Calculated properties

bare 4H-SiC(112̄0), Hf atom (bonded to 4 N, and to C of the surface) of intact adsorbed Hf(NMe2)4, 0.93 nm⁻² coverage / r2SCAN on r2SCAN+rVV10 geometries (remark: partly dissociated, with a bond stretched by over 18%) / ground-state Bader charge of Hf: 2.32 e
hydroxylated monoclinic HfO₂(001) surface (7.6 bridging OH/nm²), surface Hf atom (bonded to 6 O, and to N of the adsorbate; 1.1 Å below the adsorbate-free surface's top heavy atom) beside intact adsorbed NH3, 0.95 nm⁻² coverage / r2SCAN on r2SCAN+rVV10 geometries / ground-state Bader charge of Hf: 2.63 e / Bader charge of Hf with the core hole (hole charge included): 2.77 e
monoclinic ZrO₂ (P2₁/c, No. 14), Hf–Sc complex (Hf_Zr–Sc_Zr), charge -1, atom: Hf with 7 O at 2.06 to 2.26 Å, part of the defect / DFT-r2SCAN / ground-state Bader charge of Hf: 2.65 e
HfZrO4 (Pc), La on Hf's site next to interstitial H, polar orthorhombic phase, Hf and Zr in alternate (001) planes, charge 0 / DFT-r2SCAN / Bader atomic charge at a single Hf site (distance to defect centre: 4.1 Å): 2.65 e / Bader atomic charge at a single O site (distance to defect centre: 4.7 Å): -1.34 e / Bader atomic charge at a single O site (distance to defect centre: 4.9 Å): -1.33 e
IrAl (Pm3̄m, No. 221), vacancy-mediated migration of Hf, starting from Hf_Ir + V_Ir, lowest-energy pair with Hf moved to the Al site / DFT-r2SCAN / Q_Bader(Hf), lowest-energy state: 1.73 e / magnetic moment of Hf in the lowest-energy state: 0 μ_B / defect relaxation volume in the ground state: 5.1 Å³ / d_min(Hf-Ir) in the lowest-energy configuration: 2.61 Å / d_min(Hf-Al) in the lowest-energy configuration: 2.76 Å
bare AlN(10-10), Hf atom (bonded to 4 N, and to 2 N of the surface) of intact adsorbed Hf(NMe2)4, coverage 0.59 per nm² / r2SCAN on r2SCAN+rVV10 geometries (remark: partly dissociated, with a bond stretched by over 18%) / ground-state Bader charge of Hf: 2.42 e / Bader charge of Hf with the core hole (hole charge included): 2.36 e / Bader electron gain ΔN of the adsorbate in response to core ionization (overestimates the transferred charge): 0.45
OH-terminated α-cristobalite SiO₂(101) bearing 4.9 single Si–OH groups per square nanometer, Hf atom (in a molecule with no bond to the surface; bonded to 12 C) of intact adsorbed HfCp2Me2, 0.61 nm⁻² coverage / r2SCAN on r2SCAN+rVV10 geometries / ground-state Bader charge of Hf: 2.12 e / Bader charge of Hf with the core hole (hole charge included): 1.99 e / Bader electron gain ΔN of the adsorbate in response to core ionization (overestimates the transferred charge): 0.05
WN (Pm3̄m, No. 221), Hf interstitial migration / DFT-r2SCAN / Bader charge on Hf at the saddle point: 1.92 e / magnetic moment of Hf at the transition state: 0.01 μ_B / V_rel (saddle point): 16.7 Å³ / minimum Hf-N distance at the transition state: 2.12 Å